First-principles data

crystal & space group & functional & cell volume per atom [Å3/atom] \\
\hline
SrAu2SnSe2S2 & C2 & PBEsol & 26 \\